Simulation summary

compound & system & method & remark & impurity segregation energy with respect to a substitutional lattice site in bulk CuAl$_{2}$ (negative if bound) [eV] \\
\hline
W-for-Al substitution at the Σ5 (310)[001] STGB of θ-CuAl$_{2}$ & Al substitutional site, 2.2 Å off the boundary plane, 1 solute/0.91 nm² & DFT-r2SCAN & not checked against measurements & -0.01 \\
Al-terminated θ-CuAl$_{2}$(001)/O-terminated α-quartz SiO$_{2}$(0001) coincidence interface with W on the Cu site & substituting on the most open Cu site, one solute atom per 1.08 nm², matched at 3:5 surface cells, rotated by 15°, SiO$_{2}$ strained by 3.5% and -0.4% & DFT-r2SCAN & not checked against measurements; an idealized interface, with no sites tried inside the SiO2; the partner has distorted & -0.72 \\